Calculated properties

rev-vdW-DF2 on r2SCAN+rVV10 geometries run on BPSG with an atomic ratio B:P:Si = 3:2:14 (modeled as Si₂₈B₆P₄O₇₅), one N2 molecule, at one cell's bottleneck, in a ring of 5 Si, 1 B, 1 P and 7 O atoms, centred 2.26 Å from the nearest atom of the undisturbed glass, closest contact N to B 2.54 Å (remark: not checked against measurements; the glass is a bond-switching model) finished: barrier to permeation (highest point of the easiest path through the glass, relative to the free gas) = 0.80 eV, barrier to diffusion (highest point of the easiest path through the glass, relative to the lowest site) = 0.99 eV
PBE0-D3(BJ) on r2SCAN+rVV10 geometries run on organosilicate glass (SiCOH) with CH2 as a quarter of its bridges (modelled as Si32C16O48H32), one Kr atom, at one cell's bottleneck, in a ring of 12 Si, 3 C and 9 O atoms, centred 1.58 Å from the nearest atom of the undisturbed glass, closest contact Kr to H 2.45 Å (remark: not checked against measurements; the glass is a bond-switching model) finished: barrier to permeation (highest point of the easiest path through the glass, relative to the free gas) = 0.51 eV, barrier to diffusion (highest point of the easiest path through the glass, relative to the lowest site) = 0.82 eV
PBE0-D3(BJ) on r2SCAN+rVV10 geometries run on hydrogenated amorphous silicon carbide (SiC:H) with 42% H (modelled as Si40C44H60), one Ne atom, at one cell's bottleneck, centred 1.71 Å from the nearest atom of the undisturbed glass, closest contact Ne to H 1.93 Å (remark: not checked against measurements; the glass is a bond-switching model) finished: barrier to permeation (highest point of the easiest path through the glass, relative to the free gas) = 0.51 eV, barrier to diffusion (highest point of the easiest path through the glass, relative to the lowest site) = 0.52 eV
PBE0-D3(BJ) on r2SCAN+rVV10 geometries run on organosilicate glass (SiCOH) with one methyl group to three Si (modelled as Si30C10O55H30), one HF molecule, at one cell's bottleneck, centred 2.55 Å from the nearest atom of the undisturbed glass, closest contact H to O 2.01 Å (remark: not checked against measurements; the glass is a bond-switching model; a lower path may be missing) finished: barrier to permeation (highest point of the easiest path through the glass, relative to the free gas) = -0.12 eV, barrier to diffusion (highest point of the easiest path through the glass, relative to the lowest site) = 0.39 eV